DFT results

compound  symmetry  case  theory  remark  VBM depth below vacuum [eV]  measured
germanium phosphide  C2/m  isolated sheet, 1 layer  PBE+D3(BJ)  -  5.62  -
SiGeN2O  P21  (100) surface, 9.7 Å film  PBE  -  6.76  -
ordered AgTa0.5Nb0.5O3  R-3  (11-20) facet, 5.5 Å film  LDA  -  5.99  -
β-lithium sulfate  P2_1/c  (001) facet, 8.0 Å film  PBE+D3(BJ)  -  7.13  -
Nb2O5  Pmmn  (010) surface, 12.9 Å film  PBEsol  -  5.85  Nb2O5 (phase not stated): ionisation energy = 7.79 eV
rock-salt calcium selenide  Fm-3m  (110) facet, 12.5 Å film  rVV10  -  4.57  -
ZrNF  P21/c  (001) surface, 5.3 Å film  PBEsol  -  2.95  -
SnPb3O4  I4mm  isolated sheet, 2 layers  LDA  doubtful  3.67  -
hexagonal gadolinium chloride  -  (0001) facet, 6.1 Å film  PBE  -  7.11  -
KAgSiO3  C2/c  (001) facet, 7.5 Å film  PBE0@PBE  -  6.73  -
ordered Mg0.6Zn0.4O  I4/mmm  (110) facet, 8.6 Å film  PBE  -  5.01  -
Hf3S4Se2  -  Se_{S}^{×} defect (site 2 of 4) in a sheet, 27-atom cell  PBEsol  doubtful  5.84  -
alumina  -  thin film exposing the (0001) face, about 11 Å thick  HSE06@PBE  -  7.94  -
PtGeO3  Cc  (010) surface, 5.9 Å film  r2SCAN  -  6.15  -
akimotoite (MgSiO3)  R-3  (10-11) surface, 15.6 Å film  HSE06@PBE  -  6.89  -
ordered In0.5Ga0.5Se  P3m1  isolated sheet, 4 layers  r²SCAN+D3(BJ)  doubtful  5.90  -
KLaTi2O6  I-42m  (100) facet, 10.9 Å film  HSE03  -  7.02  -
Li2SnN2  P-3m1  (10-11) facet, 5.1 Å film  revTPSS  -  3.75  -
ordered HgS0.2Te0.8  Imm2  (100) facet, 4.5 Å film  PBE+D3  -  5.15  -
CuPt-ordered In0.5Ga0.5Sb  R3m  (11-20) facet, 4.5 Å film  PBE  -  4.85  -
monoclinic silver telluride  -  (001) facet, 15.2 Å film  HSE06  -  4.51  -
Al2PAs  P3m1  (11-20) surface, 9.8 Å film  PBE  -  5.71  -
ordered Ge0.25Si0.75  Pmma  (110) facet, 4.1 Å film, hydrogen-capped  optB88-vdW  -  5.94  -
hafnium silicate  F-43m  (110) facet, 5.8 Å film  PBEsol  -  7.75  -
NaSnN  P6_3mc  (11-20) facet, 6.6 Å film  PBEsol  -  3.43  -
GaInAsSb  P3m1  (11-20) surface, 6.5 Å film  PBEsol  -  5.06  -
alpha-quartz silica  -  (0001) facet, 5.5 Å film  PBEsol  -  8.25  SiO2 (amorphous): ionisation energy = 9.4 eV
lithium thioindate  R3m  (11-20) facet, 5.6 Å film  PBEsol  -  5.88  -
wurtzite-derived magnesium germanium nitride  -  (100) facet, 11.0 Å film  HSE03  -  5.47  -
hexagonal diamond Sn  P63/mmc  (0001) surface, 3.9 Å film, hydrogen-capped  LDA  -  5.13  -
lutetium fluoride  P-3c1  (0001) facet, 10.3 Å film  optB88-vdW  -  9.19  -
GaAl3As3Bi  R3m  (11-20) facet, 4.1 Å film  r2SCAN  -  5.50  -